Simulation summary

InSn2Te3 in P-3m1, (11-20) surface, 4.4 Å film; HSE06 hybrid DFT; computed energy gap 0.00 eV
La3P2S(11-20) slab in P-3m1, trigonal, film thickness 6.3 Å; DFT (PBEsol); specific surface energy 1.32 J/m2
Cd3MgS3Se in P3m1, trigonal; SCAN0; computed width of the largest electronic gap close to EF 2.896 eV; computed HOMO-LUMO gap 2.896 eV
ClCsHORb in Cm, monoclinic, neutral native O interstitial (O_i), 30-atom simulation cell, with respect to the elemental phases; r2SCAN+D4; ΔEf 0.54 eV